Within r2SCAN, MnCo7 (Fm-3m) (at 3 GPa) (remark: doubtful) is found to have a volume of 11.0 Å³/atom.